DFT results

Within GGA-PBE, MgCd4S4Te(100) in I-4m2, no. 119 (8.6 Å film) is found to have an ionization potential of 5.27 eV. the hafnium tantalum carbide Hf3Ta2C5 in Immm, no. 71 was studied in WC, where its density of states within about 0.4 eV of the Fermi level equals 0.248 states/eV per atom. Within PBE+D3(BJ), the point defect Vac(Se)^{×} (site 2 of 2) in Mo2SSe2Te in P3m1, no. 156 (24-atom cell, from the pure elements) is found to have a formation energy of 3.26 eV. Rb4B4Se5S7 in P1, no. 1 was studied in r²SCAN, where its density equals 3.296 g/cm³, its mean distance to the nearest neighbour equals 2.260 Å, its lattice constant a equals 5.907 Å, its lattice constant b equals 7.157 Å, its lattice constant c equals 12.29 Å and its mean distance from Se to its nearest neighbour equals 2.105 Å. Within PET-OMat-S (machine-learned potential), Hf2ZrSTe4Se in Cm (remark: doubtful: it includes the strain energy of another functional's geometry) is found to have a formation energy of -1.04 eV per atom. alpha-tin in Fd-3m, no. 227 was studied in GGA-PBE, where its lattice constant a equals 6.656 Å. Measurements on Sn (Fd-3m) find a = 6.489 Å (α). Within SevenNet-0 (machine-learned potential), a neutral Hf vacancy in HfNbN2 in P3m1 (36-atom cell, from the pure elements) is found to have a formation energy of 2.42 eV. Within rev-vdW-DF2, a nanosheet of PbFI in P4/nmm, no. 129 (2 layers) is found to have an electron affinity of 4.53 eV. Within HSE, a slab model of the (11-20) surface of Al2CTe (about 7 Å thick (on the ordered crystal's own axes), with S for the outermost Te) is found to have a theoretical band gap of 1.82 eV. Within GGA-PBEsol, silicon carbide(10-10) in P6_3/mmc, no. 194 (12.4 Å film) (remark: doubtful: it includes the strain energy of another functional's geometry) is found to have a surface energy of 3.28 J/m². When SiC (phase not stated) is measured, the mean surface energy is 2.8 J/m² (ceramic). Within r²SCAN, BaNCSCl(010) in P2_1/m, no. 11 (9.3 Å film) is found to have an electron affinity of 1.42 eV. Within PET-OMAD-S (machine-learned potential), Cd2P3I in C2/c, no. 15 is found to have a formation energy of -0.27 eV per atom. A (11-20) slab of NiAgAl2 intermetallic in R-3m, no. 166 (8.4 Å film) was studied in GGA-PBEsol, where its surface energy equals 1.44 J/m². The point defect Vac(Mo)^{×} in TaW6Mo intermetallic in R-3m, no. 166 (32-atom cell) was studied in SCAN, where its density of states within about 0.4 eV of the Fermi level equals 0.480 states/eV per atom. A nanosheet of niobium tin sulfide NbSnS4 in C2/m, no. 12 (2 layers) was studied in PBE+D3(BJ), where its mean distance to the nearest neighbour equals 2.475 Å, its height between the outermost atoms equals 8.595 Å and its mean spacing of the layers equals 5.637 Å. Within GGA-PBEsol, a (10-10) slab of magnesium zinc oxide Mg2ZnO3 in P-3m1, no. 164 (5.1 Å film) is found to have an electron affinity of 3.92 eV.